{"compound": "AlH3 adsorbed on Al-terminated NiAl(100)", "method": "rev-vdW-DF2", "shortest bond from adsorbate Al to surface Al [angstrom]": 2.55, "minimum adsorbate–surface Al–Ni distance [angstrom]": 2.88, "minimum adsorbate–surface H–Al distance [angstrom]": 1.69, "maximum Al-H bond length within the adsorbate [angstrom]": 1.87}